Crystal  Space group  System  observed  Theory  Net moment [μB/atom]
monoclinic Co2AgCu2 intermetallic  C2/m, no. 12  uniaxial strain ∥ [001]: +2%  -  WC  0.7
orthorhombic C1 Cr3 N4 Ta2  Amm2, no. 38  lattice parameters set to Ta2Nb3CN4 values  -  revPBE  0.2
orthorhombic cobalt ruthenium oxide Co2RuO4  Imma, no. 74  -  -  DFT-r2SCAN  0.4
orthorhombic Ga4 Nb1 Sb4 Sc2 V1  C222, no. 21  lattice parameters set to Sc2NbVAl4Sb4 values  -  DFT-PBEsol  0.0
orthorhombic C2 Fe1 K2 O6  Fdd2, no. 43  -  -  PBE+U  0.0
L10 IrMn  P4/mmm, no. 123  +2.4% (110) biaxial strain  -  SCAN  0.0
rhombohedral zirconium chromium nitride ZrCr4N5  R-3m, no. 166  -  -  DFT-PBE  1.0
orthorhombic lead iron niobium oxide Pb2FeNbO6  Pmm2, no. 25  collinear AFM, moments changing sign from one (100) plane to the next  -  DFT-r2SCAN  0.0
D03 Fe3Ga  Fm-3m, no. 225  -  -  DFT-r2SCAN  1.9
orthorhombic MnFe2Pt2Ni7 intermetallic  Pmm2, no. 25  -  -  DFT-PBEsol  1.2
monoclinic OsFeNi6 intermetallic  C2/m, no. 12  +3% (001) biaxial strain  -  DFT-PBEsol  0.6
tetragonal Cr2 O6 S1  P42/mnm, no. 136  -  -  DFT-r2SCAN  0.0
Ru4GeSi  P-6m2  -  -  DFT-r2SCAN  0.4
orthorhombic GdFe6Al6 intermetallic  Immm, no. 71  -  Gd(Fe0.50Al0.50)12 (alloy, ThMn12 type, I4/mmm): saturation moment per atom 0.162 μB (300 K, magnetization)  PBE+U  0.2
cubic yttrium orthoferrite  Pm-3m, no. 221  lattice parameters set to YAlO3 values  -  PBE+U  0.8
monoclinic As1 Ni1 O5 V1  C2/c, no. 15  -  -  PBE+U  0.5